Q: What does RPBE give for InGaAl₂O₆ (space group R3) (remark: doubtful: it includes the strain energy of another functional's geometry)?
A: The mixing energy relative to GaAlO₃ and InAlO₃ in the R3c structure is 9.234 meV per atom.